Calculated properties

Sr1.75Ba0.25SiO4 (Pnma, #62), randomly substituted solid solution by r2SCAN meta-GGA (remark: The cell didn't keep the structure that is given, since the atoms of one kind of site moved 0.35 Å together, so its values are those of a distorted form) → mean bond length dav(Ba–O) 2.68 Å, mean bond length dav(Sr–O) 2.58 Å
Sr0.057Hg0.943Se (F-43m, #216), randomly substituted solid solution by r²SCAN+rVV10 (remark: The cell didn't keep the structure that is given, since its atoms moved up to 1.9 Å from their sites, so its values are those of a distorted form) → mean bond length dav(Hg–Se) 2.69 Å, mean bond length dav(Sr–Se) 3.21 Å
Au0.75Ta0.25 (Im-3m, #229), randomly substituted solid solution by r2SCAN meta-GGA (remark: The cell didn't keep the structure that is given, since its atoms lie 0.41 Å (rms) from their sites and it was strained by 12%, so its values are those of a distorted form) → average Ta–Ta bond length 2.89 Å, mean bond length dav(Ta–Au) 2.89 Å, average Au–Au bond length 2.92 Å
SrZr0.5Hf0.5O3 (I4/mcm, #140), randomly substituted solid solution by r2SCAN meta-GGA (remark: The cell didn't keep the structure that is given, since the atoms of one kind of site moved 0.35 Å together, so its values are those of a distorted form) → mean bond length dav(Hf–O) 2.08 Å, mean bond length dav(Zr–O) 2.10 Å
Mg0.633Pt0.367S (Fm-3m), random alloy by r2SCAN meta-GGA (remark: The cell didn't keep the structure that is given, since its atoms moved up to 2.1 Å from their sites and it was strained by 6%, so its values are those of a distorted form) → mean bond length dav(Mg–S) 2.90 Å, mean bond length dav(Pt–S) 2.71 Å
SrSn0.5Zr0.5O3 (I4/mcm, #140), randomly substituted solid solution by r2SCAN meta-GGA (remark: The cell didn't keep the structure that is given, since the atoms of one kind of site moved 0.34 Å together, so its values are those of a distorted form) → mean bond length dav(Zr–O) 2.09 Å, mean bond length dav(Sn–O) 2.06 Å
Ba0.114Sr0.886O2 (I4/mmm, #139), randomly substituted solid solution by r2SCAN meta-GGA (remark: The cell didn't keep the structure that is given, since the atoms of one kind of site moved 0.15 Å together, so its values are those of a distorted form) → mean bond length dav(Sr–O) 2.68 Å, mean bond length dav(Ba–O) 2.76 Å
Pb0.257Zn0.743Te (F-43m, #216), randomly substituted solid solution by r²SCAN+rVV10 (remark: The cell didn't keep the structure that is given, since its atoms moved up to 1.6 Å from their sites and it was strained by 7%, so its values are those of a distorted form) → mean bond length dav(Zn–Te) 2.66 Å, mean bond length dav(Pb–Te) 3.14 Å
Al3.778Bi0.222C3 (R-3m), random alloy by r2SCAN meta-GGA (remark: The cell didn't keep the structure that is given, since its atoms moved up to 1.0 Å from their sites, so its values are those of a distorted form) → mean bond length dav(Al–C) 2.06 Å, mean bond length dav(Bi–C) 2.42 Å
Pt0.35W0.65Se2 (P63/mmc, #194), randomly substituted solid solution by r²SCAN+rVV10 (remark: The cell didn't keep the structure that is given, since its atoms moved up to 1.4 Å from their sites, so its values are those of a distorted form) → mean bond length dav(W–Se) 2.55 Å, mean bond length dav(Pt–Se) 2.68 Å
Ba1.1Sr1.9V2O8 (R-3m, #166), randomly substituted solid solution by r2SCAN meta-GGA (remark: The cell didn't keep the structure that is given, since the atoms of one kind of site moved 0.17 Å together, so its values are those of a distorted form) → mean bond length dav(Sr–O) 2.75 Å, mean bond length dav(Ba–O) 2.81 Å
Sc0.75Pt2.25In (Pm-3m, #221), randomly substituted solid solution by r2SCAN meta-GGA (remark: The cell didn't keep the structure that is given, since its atoms moved up to 1.0 Å from their sites and it was strained by 8%, so its values are those of a distorted form) → average Pt–Pt bond length 3.03 Å, mean bond length dav(Pt–Sc) 2.84 Å, mean bond length dav(Pt–In) 2.94 Å, average Sc–Sc bond length 3.30 Å, mean bond length dav(Sc–In) 3.08 Å
SrHf0.625Zr0.375O3 (I4/mcm), random alloy by r2SCAN meta-GGA (remark: The cell didn't keep the structure that is given, since the atoms of one kind of site moved 0.35 Å together, so its values are those of a distorted form) → mean bond length dav(Hf–O) 2.08 Å, mean bond length dav(Zr–O) 2.10 Å
Pt0.75Sn0.25O2 (P42/mnm, #136), randomly substituted solid solution by r2SCAN meta-GGA (remark: The cell didn't keep the structure that is given, since the atoms of one kind of site moved 0.23 Å together, so its values are those of a distorted form) → mean bond length dav(Sn–O) 2.05 Å, mean bond length dav(Pt–O) 2.01 Å